Calculated properties

Ti2W2AlC3 (P3m1), +1.5% biaxial strain in the (0001) plane
functional: PET-OMat-S (machine-learned potential)
cell volume per atom: 12.3 Å3/atom